{"compound": "CrGe2", "space_group": "P6222, No. 180", "method": "PBEsol", "remark": "doubtful: the gap is so narrow that the bands may be inverted", "harmonic mean of the directional hole effective masses [m₀]": 1.127}
{"compound": "Pb4S4SeZn", "space_group": "R3m, No. 160", "method": "HSE06", "mass density [g/cc]": 7.219, "mean nearest-neighbour distance [Å]": 2.788, "unit cell dimension a [Å]": 4.110, "unit-cell edge length c [Å]": 51.95, "mean bond length between the Zn site and its 6 nearest neighbours [Å]": 2.756}
{"compound": "BaPRu2Si", "space_group": "I4mm, No. 107", "system": "-2% uniaxial strain along [001]", "method": "r2SCAN", "mean strain normal to the load axis [%]": 0.360}
{"compound": "CaP6Pt", "space_group": "C2/m, No. 12", "method": "LDA", "remark": "doubtful: it includes the strain energy of another functional's geometry", "ΔEf [eV/atom]": -0.43}
{"compound": "Br6CuRu", "space_group": "C2/m, No. 12", "method": "PET-OMat-S (machine-learned potential)", "remark": "doubtful: it includes the strain energy of another functional's geometry", "ΔEf [eV/atom]": -0.39}
{"compound": "CuInPdTi", "space_group": "F-43m, No. 216", "method": "LDA", "ΔEf [eV/atom]": -0.42}
{"compound": "germanium disulfide", "space_group": "I-42d, No. 122", "system": "+3% uniaxial strain along [001], other dimensions held", "experimental value": "unstrained GeS2 (amorphous): optical gap 3.07 eV (298 K, Tauc gap)", "method": "SCAN", "calculated band-gap energy [eV]": 3.00}
{"compound": "Sc2Zr2Se3S3", "space_group": "Pm", "method": "LDA", "remark": "doubtful", "D(E) averaged from about 0.2 eV below to about 0.2 eV above EF [states/eV per atom]": 0.290}